We ran r²SCAN on ScPdCu (Cmcm) and found that its ε″ (interband, 0.5 eV) is 95, its ε″ (interband, 0.75 eV) is 42, its ε″ (interband, 1 eV) is 22, its ε″ (interband, 1.25 eV) is 17, its ε″ (interband, 1.5 eV) is 14 and its ε″ (interband, 2 eV) is 11.